First-principles data

gaseous FeCl2(CO)4⁻, doublet, anion of: tetracarbonyldichloroiron by ωB97X-D3(BJ) -> Cl-Fe-Cl angle 180 degrees